Computed values

Within r²SCAN+D3(BJ)-ATM, C5H6N2O5 (space group P-1) (remark: doubtful) is found to have a m_e* of 6.57 m_0.
Within PBEsol, Cs2HfBr5I (space group I4mm) (-2% biaxial strain in the (110) plane) (remark: doubtful) is found to have a m_e* of 1.29 m_0.
Al5Sb3Se3 (space group Pmm2) (under uniaxial strain of +1.6% in the [010] direction) was studied in HSE06, where its m_e* equals 0.23 m_0.
Ca2AgCuS2F2 (space group P-4m2) (on the lattice of Sr2AgCuS2F2) was studied in rSCAN, where its m_e* equals 0.32 m_0.
Zn4SeTe2S (space group Cm) (under uniaxial strain of -0.8% in the [001] direction) was studied in r2SCAN, where its m_e* equals 0.16 m_0.
Within PBEsol, MgPb4SSe4 (space group I4/m) (6 GPa) is found to have a m_e* of 0.18 m_0.
Within PBEsol, WO3 (space group Pm-3m) (5 GPa) (remark: doubtful) is found to have a m_e* of 0.23 m_0. As measured, WO3 (P21/c) at ambient pressure has an electron mass of 0.9 m_e (298 K, approximate value).
PbCdZn2Se4 (space group P3m1) was studied in PBEsol, where its m_e* equals 0.65 m_0.